{"formula": "C1 Hf1 N1 Nb1", "sg": "P3m1", "case": "point defect V_Nb⁰, 36-atom supercell, referenced to the pure elements", "xc": "PBE", "defect formation energy [eV]": 5.24}
{"formula": "TiTaSi4", "sg": "F222", "case": "(110) surface, 4.2 Å film", "xc": "PBE", "surface energy [J/m²]": 1.92}
{"formula": "MgSiO3", "sg": "C2/m", "xc": "PBE", "mean electron mass [electron masses]": 0.38}
{"formula": "(101̄0)-oriented delta′-niobium nitride surface", "case": "7.7 Å thick layer", "xc": "r2SCAN", "work function [eV]": 3.62, "measured": "NbN (phase not stated): work function = 3.92 eV"}
{"formula": "Bi2Sb4Te9", "case": "sheet", "xc": "PBE", "remark": "doubtful: it includes the strain energy of another functional's geometry", "energy of formation [eV per atom]": -0.15}
{"formula": "C1 Mo1 N1 Ta1", "sg": "P6̄m2", "xc": "PET-MAD-S 1.6 (machine-learned potential)", "energy of formation [eV per atom]": -0.57}
{"formula": "C1 Hf1 N1 Zr1", "sg": "Pmn2₁", "xc": "MACE-MPA-0 (machine-learned potential)", "remark": "without LO-TO splitting", "top optical phonon [cm⁻¹]": 647}
{"formula": "(101̄0)-oriented α-cobalt surface", "case": "13.0 Å thick layer", "xc": "PBE", "density of states within about 0.2 eV of the Fermi level [states/eV per atom]": 0.945, "spin polarisation near the Fermi level [%]": -66.69, "largest spin moment on one atom [μB]": 1.842}
{"formula": "(110)-oriented zinc blende gallium bismuthide surface", "case": "13.4 Å thick layer", "xc": "PBEsol", "mean distance to the nearest neighbour [Å]": 2.730, "distance between the film's outermost nuclei [Å]": 11.78, "shortest distance between two atoms [Å]": 2.716}
{"formula": "Nb1 Se4 W1", "case": "nanosheet", "xc": "HSE03", "remark": "doubtful: the step to a band edge, which was taken from another method's bands, may not hold here", "theoretical band gap [eV]": 0.00}
{"formula": "trigonal selenium", "sg": "P3₂21", "xc": "r2SCAN+D3(BJ)", "remark": "doubtful: it relaxed to a cell whose proportions differ from the given one's by over 8%", "theoretical band gap [eV]": 1.10, "measured": "band gap = 1.8 eV (grey (trigonal))"}
{"formula": "In2 N5 Sc3", "sg": "C2/m", "xc": "PBE0+D3(BJ)", "theoretical band gap [eV]": 3.27}
{"formula": "Ag1 Sc1", "case": "thin (110)-oriented layer, approximately 12 Å thick", "xc": "PBEsol", "density of states within about 0.2 eV of the Fermi level [states/eV per atom]": 0.987}
{"formula": "(100)-oriented HZO surface", "sg": "P2₁", "case": "10.1 Å thick layer", "xc": "PW91", "remark": "doubtful: it includes the strain energy of another functional's geometry", "surface energy [J/m²]": 1.74}
{"formula": "(112̄0)-oriented Al1 Ga1 P1 Sb1 surface", "sg": "R3m", "case": "8.3 Å thick layer", "xc": "LDA", "theoretical band gap [eV]": 0.90}
{"formula": "Ba1 Hf1 O6 Sr1 Ti1", "sg": "I4̄", "xc": "MACE-MPA-0 (machine-learned potential)", "volume [Å³ per atom]": 13.6}
{"formula": "RhCo", "sg": "P-6m2", "case": "(11-20) surface, 8.0 Å film", "xc": "WC", "remark": "doubtful: it includes the strain energy of another functional's geometry", "surface energy [J/m²]": 2.67}
{"formula": "As1 Os1 P1", "sg": "Pmn2₁", "case": "point defect S_As, 1-in-8 replacement", "xc": "PBE", "lattice constant a [Å]": 3.008, "lattice constant b [Å]": 5.292, "lattice constant c [Å]": 6.057, "mean distance from the doped site to its 4 nearest neighbours [Å]": 2.426, "change in volume per atom [%]": -0.463}
{"formula": "beta-Si3N4", "sg": "P63/m", "case": "neutral H interstitial, 42-atom cell", "xc": "optB88-vdW", "theoretical widest gap near the Fermi level [eV]": 4.151, "theoretical gap between filled and empty levels [eV]": 0.000, "measured": "undoped Si3N4 (amorphous): band gap = 5.0 eV (298 K)"}
{"formula": "N1 Te2 Ti1 Zr1", "sg": "R3m", "case": "nanosheet, 1 layer thick", "xc": "LDA", "cleavage energy [J/m²]": 0.21}
{"formula": "RhAsI", "sg": "P3m1", "case": "sheet, 1 layer", "xc": "PBE+D3(BJ)", "remark": "doubtful", "work function [eV]": 4.57}
{"formula": "In2Ga2Se3Te", "sg": "P3m1", "case": "Pb substituting for In (site 1 of 2), 1 in 8", "xc": "PW91", "remark": "doubtful: the moment doesn't fit the electron count, so bands are partly filled on this k-mesh", "net spin moment of the cell [μB]": 0.572, "largest spin moment on one atom [μB]": 0.139}
{"formula": "(010)-oriented Pb3 S5 Sn2 surface", "sg": "C2/m", "case": "5.8 Å thick layer", "xc": "r2SCAN", "ionization potential [eV]": 4.54}
{"formula": "Bi1 Ge2 Nb2 Sb1", "sg": "P4mm", "xc": "PBE+rVV10L", "density of states within about 0.4 eV of the Fermi level [states/eV per atom]": 0.298}